[r²SCAN] Hf₂CN in P6₃/mmc: density = 12.84 g/cm³, average nearest-neighbor distance = 2.300 angstrom, cell length a = 3.236 angstrom, lattice parameter c = 10.93 angstrom, Hf-site bond length averaged over the 6 nearest neighbours = 2.314 angstrom